compound & system & method & remark & reacting H-C distance at the transition state [Å] & reacting Ru-O distance at the transition state [Å] & reacting O-H distance at the transition state [Å] & reacting Ru-C distance at the transition state [Å] \\
\hline
amorphous SiO$_{2}$ surface with an OH density of 4.1 nm⁻² & reaction O-H* + Ru(cymene)(chd) → O-Ru(chd)(cymene·H)* (Ru(cymene)(chd) = (1,3-cyclohexadiene)(p-cymene)ruthenium) at a full inhibitor layer of acetic acid (bound by AcOH + OH* → C2H3O2* + H2O; 3.4 per nm²), less one molecule per cell,, 1.45 nm² surface unit cell & r²SCAN+rVV10 & an unconfirmed saddle; one patch of a glass that a learned potential made; the slab has a lower form & 1.34 & 2.25 & 1.29 & 3.01 \\